Simulation summary

- AgN4Sc2Ti [P-6m2, #187], ε_biax = -1% in the (0001) plane: DFT (PBEsol) density of states within about 0.2 eV of the Fermi energy 0.167 states/eV per atom, E(ε) − E(0) 2.887 meV atom⁻¹, mean in-plane stress (negative in compression) -3.519 GPa
- Cl6GeNa2Sn [P4/mmm, #123], at 8 GPa: DFT (PBEsol) density of states within about 0.2 eV of the Fermi energy 0.078 states/eV per atom
- PPb5 [R32, #155]: DFT (PBE) density of states within about 0.2 eV of the Fermi energy 0.560 states/eV per atom
- Al2C3Si2Ta3 [R3m, #160], ε_biax = +1.5% in the (10-10) plane: DFT-LDA density of states within about 0.2 eV of the Fermi energy 0.236 states/eV per atom
- As3Co2Ni2P [Pmm2, #25], at 5 GPa: DFT (PBE) density of states within about 0.2 eV of the Fermi energy 0.596 states/eV per atom
- O2ScSe2V [P-6m2, #187]: PBE+D3(BJ) density of states within about 0.2 eV of the Fermi energy 0.608 states/eV per atom, spin polarisation in the vicinity of the Fermi level -25.88 %, maximum spin magnetic moment on a single atom 0.375 μ_B
- Pb2RuO4 [I4/mmm]: DFT (PBE) density of states within about 0.2 eV of the Fermi energy 0.536 states/eV per atom
- CuGaO2 [P4mm]: PBE+D3(BJ) density of states within about 0.2 eV of the Fermi energy 0.353 states/eV per atom, mean Fermi velocity ⟨vF⟩ 5.218 10⁵ m/s
- HfSi4TaTi2 [Pmmm, #47], at 16 GPa: DFT (PBE) density of states within about 0.2 eV of the Fermi energy 0.497 states/eV per atom
- Ge2PdPt3Si2 [Pm, #6], ε_biax = +3% in the (001) plane: DFT (PBEsol) density of states within about 0.2 eV of the Fermi energy 0.242 states/eV per atom, E(ε) − E(0) 17.82 meV atom⁻¹, mean in-plane stress (negative in compression) 6.246 GPa
- Ag2AlCo [Fm-3m, #225]: DFT (PBE) (remark: doubtful) density of states within about 0.2 eV of the Fermi energy 1.122 states/eV per atom, mean Fermi velocity ⟨vF⟩ 2.756 10⁵ m/s, spin polarisation in the vicinity of the Fermi level -68.29 %
- MoTi [Cmmm, #65], +1% uniaxial strain parallel to [010]: DFT (PBE) density of states within about 0.2 eV of the Fermi energy 1.188 states/eV per atom, mean Fermi velocity ⟨vF⟩ 4.439 10⁵ m/s, E(ε) − E(0) 0.605 meV atom⁻¹, axial stress under uniaxial loading (tensile positive) 1.529 GPa
- CuBiS2 [P3m1], at 6 GPa: DFT (PBEsol) density of states within about 0.2 eV of the Fermi energy 0.568 states/eV per atom, mean Fermi velocity ⟨vF⟩ 4.371 10⁵ m/s
- CuInNiSn [F-43m, #216], at the lattice parameters of AuCuNiSn: DFT-LDA density of states within about 0.2 eV of the Fermi energy 0.471 states/eV per atom, mean Fermi velocity ⟨vF⟩ 7.237 10⁵ m/s, maximum spin magnetic moment on a single atom 0.000 μ_B
- MoSi3C4 [P3m1], +4.5% shear strain between [11-20] and [1-100]: r2SCAN meta-GGA density of states within about 0.2 eV of the Fermi energy 0.254 states/eV per atom, E(ε) − E(0) 9.236 meV atom⁻¹, shear stress component 6.274 GPa
- MoN5Ta2W2 [C2, #5], at 8 GPa: DFT (PBE) density of states within about 0.2 eV of the Fermi energy 0.399 states/eV per atom